Ni(CH3N(CH3)CH2CHN(CH3)CH3)Cl2 adsorbed on Ni/Si-terminated NiSi(010) (axes b < a < c) by rev-vdW-DF2 (remark: some starts fell apart, so it may be short-lived) -> maximum C-N bond length within the adsorbate 1.53 angstrom, internal C-C bond length of the adsorbate 1.53 angstrom, maximum Ni-Cl bond length within the adsorbate 2.47 angstrom
Al(iPr-amd) adsorbed on Al-terminated Ni2Al3(10-11), iPr-amd: N,N'-diisopropylacetamidinate by rev-vdW-DF2 -> maximum C-N bond length within the adsorbate 1.55 angstrom
Ni(CH3CH(CH2)NCHCHNCH(CH3)CH3)* on Al-terminated NiAl(100) by rev-vdW-DF2 -> maximum C-N bond length within the adsorbate 1.51 angstrom